Zn3FeS4 [P-4m2]; r2SCAN; calculated band gap: 0.52 eV